DFT results

According to LDA, Mg4AlInB12 (Immm) (remark: doubtful: it includes the strain energy of another functional's geometry) has a mixing energy relative to Mg2AlB6 and Mg2InB6 in the P6/mmm structure of 25.60 meV atom⁻¹.